HSE gives O(N)-V(Ga) in GaN (charge 0, spin 1, about Cs symmetry, nucleus: Ga with 4 N at 1.92 to 1.95 Å, 1.92 Å from the atom with the most spin, mean of 2 alike, the lower in isotropic coupling's size of 2 such) (remark: the ground state is unsure; the isotropic part lacks core polarization) a smallest-magnitude principal value of the ⁶⁹Ga hyperfine tensor of -49.8 MHz, a ⁶⁹Ga A-tensor eigenvalue of intermediate magnitude of -50.6 MHz and a ⁶⁹Ga principal hyperfine coupling constant (largest in magnitude) of -51.3 MHz.